Calculated properties

Q: What does ωB97M-V/SMD//B3LYP-D4 give for the wet-etch step in which aqueous H₂F₃⁻ breaks the Si-O bond of Si(OH)₂-O in a Si(OH)₂O(SiH₂O)₂ ring model of strained SiO₂ (associative pathway, 3 additional explicit waters, etchant concentration 1 mol/L) (remark: this method missed its lab check)?
A: The Gibbs energy barrier at 25 °C (largest rise from the reactants or any minimum reached first) is 52.7 kJ/mol, the log10 of the Eyring rate per bond in s⁻¹ (25 °C, 1 mol/L of etchant) is 3.6 and the log10 of the second-order Eyring rate constant per bond in L mol⁻¹ s⁻¹ (25 °C, dilute limit) is 3.6.

Q: What does ωB97X-D3(BJ) give for the gas-phase ligand exchange Pt(CH3)3Cp + BH3 → PtH(CH3)2Cp + BH2CH3?
A: The reaction entropy at 298 K and 1 bar is 23.7 J/(mol K).

Q: What does rev-vdW-DF2//r2SCAN+rVV10 give for Ti(NMe2)4 adsorbed on hydroxylated β-Ga2O3(010), with 5.8 terminal OH and 5.8 bridging OH per nm² (coverage 0.73 per nm², intact) (remark: not checked against measurements; partly dissociated, with a bond stretched by over 18%; at best metastable, as a reacted form is lower in r2SCAN+rVV10)?
A: The adsorption energy (negative if bound) is -0.99 eV.

Task: estimate the r2SCAN+rVV10//rev-vdW-DF2 result for the reaction Zr(Cp)* → Zr(cyclo[CCHCHCHCH])* + H* on Al-terminated D023-ZrAl3(110) (remark: the same calculation in rev-vdW-DF2 missed its lab check).
Answer: activation barrier from the adsorbed reactant 1.84 eV

Q: What does DFT-PBEsol give for polar orthorhombic (Pca21) ZrO₂ with Eu on 6.25% of the cation sites and compensating vacancies on 1.56% of the O sites (zero stress, single Zr₃₀Eu₂O₆₃ SQS, homogeneous polarization switching via Pbcm, O ions crossing the cation planes) (remark: the same calculation in r2SCAN+rVV10 missed its lab check; real films switch at far lower fields)?
A: The intrinsic coercive field from the path's steepest slope (forward) is 15.9 MV/cm and the intrinsic coercive field from the path's steepest slope (backward) is 14.6 MV/cm.

Task: estimate the DFT-PBEsol result for AlN:Li,V (12.5 and 12.5 cat%, respectively), layered hexagonal structure with the layers fixed flat (zero external stress, random alloy modelled by one Al₃₆Li₆V₆N₄₈ SQS) (remark: not checked against measurements).
Answer: lattice constant a 3.315 Å and lattice constant c 4.159 Å

Task: estimate the CCSD(T)//ωB97X-D3(BJ) result for the gas-phase dissociative electron attachment e⁻ + CrO2H(OiPr) → CrO2(OiPr) + H⁻ (remark: not checked against measurements; some of this molecule's thresholds have a large triples correction; spin-contaminated).
Answer: thermochemical threshold energy at 0 K 1.89 eV

Q: What does hybrid DFT (HSE06) give for an Al dopant on a Hf site neighboring a W dopant on a Hf site in ordered Hf₀.₅Zr₀.₅O₂ (Pc) (polar orthorhombic phase, Hf and Zr in alternate (001) planes, charge 0, spin 1/2, about C1 symmetry, nucleus: O with 1 W at 2.04 Å, 2 Zr at 2.15 to 2.34 Å and 1 Hf at 2.31 Å, 2.04 Å from the atom with the most spin)?
A: The isotropic ¹⁷O hyperfine coupling a is 0.30 MHz, the axial ¹⁷O hyperfine coupling b (A∥ = a + 2b) is -5.21 MHz, the quadrupole coupling eQVzz/h of ¹⁷O is -2.15 MHz, the field-gradient asymmetry η is 0.64, the net spin on the atom (in its Voronoi cell) is 0.041 electrons and the net p spin on the atom (in its PAW sphere) is 0.012 electrons.

Q: What does r2SCAN+rVV10 give for a Cl atom (in Cl3Si; bonded to Si; one of 3 alike) of the adsorbed product of the step SiCl3* → SiCl2* + Cl* (earlier: Si2Cl6 dissociates at its bond to SiCl3; SiCl3 = trichlorosilyl) on adsorbate-free Si(100) with buckled Si-Si dimers in a p(2×2) arrangement (areal coverage of 0.85 per square nanometer) (remark: the product may have lower forms)?
A: The bond length Cl-Si is 2.07 Å and the height above the adsorbate-free surface's top heavy atom is 1.7 Å.

Q: What does hybrid DFT (HSE06) give for a Li dopant on an Al site neighboring a S dopant on a N site in wurtzite AlN (q = +2, S = 3/2, approximately C_3v symmetry) (remark: the ground state is unsure)?
A: The net spin on all the Al atoms is 0.04 electrons, the net spin on all the Li atoms is 0.10 electrons, the net spin on all the N atoms is 2.69 electrons and the net spin on all the S atoms is 0.17 electrons.

Q: What does LDA on r2SCAN+rVV10 geometries give for a shorted capacitor of polar (Pca21) Hf0.5Zr0.5O2 (001) on Ti-ended TiN(111) and under Pd(111) (8 cation planes thick, ordered alloy, rock-salt TiN and fcc Pd strained to fit the film, abrupt single-domain model, polarization counted from cubic fluorite) (remark: not checked against measurements; the top electrode is strained by up to 5.4%)?
A: The difference between the polarities in the two interfaces' mean electron barrier (polarized up minus down) is 0.94 eV and the energy difference between the polarities (polarized up minus down) is -2.02 J/m².

Q: What does r2SCAN+rVV10 give for the reaction N2H4(g) → NH2* + NH2* (dissociative adsorption; NH2 goes to the N atom and NH2 to the In atom) at two bonded surface atoms (bare In and bare N) on clean (112̄0) surface of InN (1.40 nm² supercell) (remark: this method missed its lab check on barriers; a higher saddle may lie on the way)?
A: The activation barrier (from the adsorbed state) is 3.43 eV, the transition-state energy (relative to the separated reactants) is 1.37 eV and the reverse barrier is 3.06 eV.

Q: What does r2SCAN+rVV10 give for a C atom (bonded to 2 H, C and Zn) of intact adsorbed ZnEt2 on W(110) (clean surface) (areal coverage of 0.88 per square nanometer) (remark: at best metastable, as a reacted form is lower)?
A: The shortest bond length C-H is 1.09 Å, the longest bond length C-H is 1.10 Å, the bond length C-C is 1.52 Å, the bond length C-Zn is 1.98 Å and the height above the adsorbate-free surface's top heavy atom is 3.6 Å.

Task: estimate the DFT (r2SCAN) result for Zr at the (11-21)[1-100] symmetric tilt grain boundary in hcp Ru (one solute atom per 0.84 nm²) (remark: only its sign was checked against measurements; the host has moments that may be an artifact).
Answer: Rice-Wang change in the work of separation per solute atom (negative if embrittling) (solute at its most stable site on either fracture surface) -1.40 eV and change in the work of separation per area (solute at its most stable site on either fracture surface) -0.27 J/m²

Task: estimate the DFT-PBEsol result for B diffusion along the coincident-site Rh(111)/TaN(0001) heterointerface (Ta-terminated, WC-type TaN) (16:13 heterointerface supercell, azimuthal angle 13.9°, misfit strain of 1.5% and 1.5% accommodated in TaN) (remark: the same calculation in r2SCAN missed its lab check; an idealized interface).
Answer: energy of the substitutional B above the most stable state of B there 0.89 eV and energy of the interstitial B above the most stable state of B there 0.00 eV

Task: estimate the rev-vdW-DF2 on r2SCAN+rVV10 geometries result for one Ne atom in a-MgAl₂O₄ (at one cell's bottleneck, in a ring of 2 Al, 2 Mg and 4 O atoms, centred 1.2 Å from the nearest atom of the undisturbed glass, closest contact Ne to Mg 1.93 Å) (remark: not checked against measurements; a learned potential made the glass; bonds of the glass change).
Answer: barrier to permeation (highest point of the easiest path through the glass, relative to the free gas) 2.51 eV and barrier to diffusion (highest point of the easiest path through the glass, relative to the lowest site) 2.06 eV